DFT results

At the PBEsol+DMFT at 600 K with a fixed double counting, paramagnetic level, Mn3Al (P21) (double counting: fixed, kelvin: 600) shows a gap in the paramagnetic DMFT spectral function of 0.0 eV, a maximum single-axis long-lived local moment of the paramagnetic phase from DMFT of 3.2 Bohr magnetons and a maximum root-mean-square z component of the instantaneous local moment in DMFT of 3.44 Bohr magnetons.
At the r²SCAN+rVV10 level, CaFeO2Br (P4/nmm) shows a net magnetization of 0.0 Bohr magnetons per atom.
At the HSEsol level, Cs2BeAs2 (C2/c) shows an enthalpy of formation of -0.4 eV per atom.
At the r²SCAN+U level, Sr4Fe3ReO12 (Im-3m) shows a volume of 12 A^3/atom.
At the DFT (r2SCAN) level, Ti6SnBAs (P-6) (no spin) shows an enthalpy of formation of -0.7 eV per atom.
At the DFT-PBE level, BaF (Fm-3m) shows a largest site-resolved magnetic moment of 0.13 Bohr magnetons, a magnetic polarization J of 0.16 T, an abs(P(E_F)) of 40 % and a FM stabilisation energy against the most favourable competing order of 38.8 meV per magnetic atom.
According to r²SCAN+rVV10, Hf3As2Te2 (R-3m) has a net magnetization of 0.0 Bohr magnetons per atom.
At the DFT (r2SCAN) level, SrBeC4 (R32) shows a volume of 19 A^3/atom.
According to DFT (r2SCAN), Ba2FeO4 (C2/m) has a volume of 17 A^3/atom.
At the r²SCAN+rVV10 level, ArNiF4 (P2_1/c) (no spin) shows a volume of 15 A^3/atom.
According to r²SCAN+rVV10, Eu(PF6)Cl (P6_3/mmc) (remark: the magnetic order is undecided) has a net magnetization of 0.8 Bohr magnetons per atom.
At the DFT-PBE level, CsNbTe3 (P6_3mc) shows a volume of 38 A^3/atom.
According to r²SCANh, Cs2ZnSiO4 (I-4) has a net magnetization of 0.0 Bohr magnetons per atom.
According to DFT-PBE, Eu5Ge3 (I4/mcm) has a ρ of 7.01 g/cc, a decomposition energy (negative if stable) of -16 meV atom⁻¹, a cohesive energy E_c of 3.27 eV per atom and a DOS at the Fermi level of 1.05 per eV per atom.
According to r²SCAN+U fit to orders, KFe2OF5 (P4/mmm) has a magnon bandwidth W from a fit to the energies of magnetic configurations of 82 meV, a Weiss temperature θ from a fit to spin-configuration energies of -867 K, a magnon velocity from energy mapping of 25.3 km/s and a mean-field T_N from exchange constants fitted to magnetic orderings of 809 K.
At the DFT (r2SCAN) level, CaCu3O4 (Pm-3n) shows a computed band gap E_g of 0.1 eV.